[hybrid DFT (HSE06)] Cu5Se4O12Cl2 [P2_1/c, No. 14]: maximum absolute local magnetic moment on Cu (atomic-sphere integration) = 0.77 μ_B, maximum absolute local magnetic moment on Cl (atomic-sphere integration) = 0.11 μ_B, maximum absolute local magnetic moment on O (atomic-sphere integration) = 0.10 μ_B
[DFT (r2SCAN)] AlFe2Si [Pm-3m, No. 221]: normalized volume derivative of the magnetic moment, (V/M)(dM/dV) = 1.35, incompressibility K = 233 GPa